| compound | space group | method | density [g/cm^3] | cohesive energy E_c [eV/atom] |
|---|---|---|---|---|
| monoclinic FeO8RbTi3 | Cm, #8 | r2SCAN | 3.75 | 6.12 |